Compound  Space group  System  Method  Remark  Result
Pb2Si6C7Ge  R3m  on the lattice of Sn2Si6C7Ge  r2SCAN  -  mean density of states in a window of roughly ±0.4 eV centred on E$_{F}$ 0.090 states/eV per atom
Ta$_{2}$Nb$_{2}$Cr$_{6}$CoNi  No. 10  -  HSE06  -  mean density of states in a window of roughly ±0.4 eV centred on E$_{F}$ 0.803 states/eV per atom
Ta2WVS8  P3m1  -  mBEEF  doubtful  mean density of states in a window of roughly ±0.4 eV centred on E$_{F}$ 0.365 states/eV per atom; spin polarisation near the Fermi level 3.62 %
C10H4Bi2S2  P21/c  +2% biaxial strain in the (001) plane  r2SCAN+D3(BJ)  -  mean density of states in a window of roughly ±0.4 eV centred on E$_{F}$ 0.092 states/eV per atom; strain energy 2.059 meV per atom; average in-plane stress (tensile positive) 1.209 GPa